First-principles data

DFT (r2SCAN) run on tetragonal Rh₄MgY₂As₃ (P4̄m2) finished: R(450 nm) = 45 %, R(550 nm) = 46 %, R(633 nm) = 44 %, R(650 nm) = 44 %
r²SCAN+rVV10 run on rhombohedral NiS₂ (R3̄m) finished: real part of the dielectric constant at a wavelength of 633 nm = 3.1, imaginary relative permittivity (2nk) at 633 nm = 25